Q: What does r²SCAN+rVV10 give for an unsupported 6-cation-layer (111) slab cleaved from ferroelectric o-ZrO2 (Pca21) (polarization along c, 1 OH⁻ adsorbed on the positive surface and 1 H⁺ on the negative surface per 46 Å² cell) (remark: not checked against measurements)?
A: The average bond length d_avg of O coordinated to 2 metal atoms at the surface with positive polarization charge is 2.03 angstrom, the average Bader charge of 2-fold coordinated O on the positive polar surface is -1.28 e, the average bond length d_avg of O coordinated to 3 metal atoms at the surface with positive polarization charge is 2.19 angstrom, the average Bader charge of 3-fold coordinated O on the positive polar surface is -1.33 e, the average bond length d_avg of O coordinated to 4 metal atoms at the surface with positive polarization charge is 2.20 angstrom and the average Bader charge of 4-fold coordinated O on the positive polar surface is -1.35 e.